We ran DFT-LDA on polar orthorhombic (Pca21) HfO2 with La on 6.25% of the cation sites and compensating vacancies on 1.56% of the O sites ((111)-oriented film at -2% biaxial strain, single Hf30La2O63 special quasirandom structure) (remark: not checked against measurements) and found that its orientationally averaged static dielectric constant, clamped cell is 21.4, its through-thickness static dielectric constant at fixed strain is 22.8, its average high-frequency dielectric constant ε_∞ is 5.15, its ε_aa(0) at fixed strain, a being the long axis is 19.3, its clamped static relative permittivity along b is 22.6 and its ε_33^S (static, polar axis c) is 22.3.